## monoclinic CsCoF3 in C2/m, monoclinic
r2SCAN+U results
m*_DOS (electrons): 28 m_e
CB effective density of states at 300 K: 3.8e+21 per cm³
energy separation to the next conduction band of the same spin: 0.01 eV
hole density-of-states effective mass: 22 m_e
effective valence band density of states (300 K): 2.5e+21 per cm³
separation of the two highest valence bands in the VBM spin channel: 0.05 eV

## tetragonal PaCm4O10 in I4/mmm, tetragonal
DFT (r2SCAN) results
Pa–O nearest-neighbor distance: 2.30 Å
minimum Cm–O interatomic distance: 2.31 Å

## orthorhombic HfTa3Co2 in Fmm2, orthorhombic
DFT (r2SCAN) results
Hf 5d orbital occupancy per atom: 3.2
occupied Hf 5d band center relative to the Fermi level: -2.22 eV
Ta 5d orbital occupancy per atom: 4.0
occupied Ta 5d band center relative to the Fermi level: -2.13 eV
Co 3d orbital occupancy per atom: 7.9
occupied Co 3d band center relative to the Fermi level: -2.11 eV

## rhombohedral Cu3ScSe3 in R-3, rhombohedral
DFT (r2SCAN) results
electron effective mass m*: 1.30 m_e